With DFT (PBEsol), we obtain for the (11-20) surface of Li3InGa (R3m) (11.5 Å film) (remark: doubtful) a density of states within about 0.2 eV of the Fermi level of 0.302 states/eV per atom.
Calculations on ordered Ge$_{0.5}$Sn$_{0.5}$C (11$\bar{2}$0) (R3m) (slab thickness = 3.4 Å) with DFT (PBE) yield a density of states within about 0.2 eV of the Fermi level of 0.402 states/eV per atom.
Calculations on GaSnTe$_{2}$ (110) (P4/mmm) (slab thickness = 9.1 Å) with DFT (r2SCAN) yield a density of states within about 0.2 eV of the Fermi level of 0.361 states/eV per atom.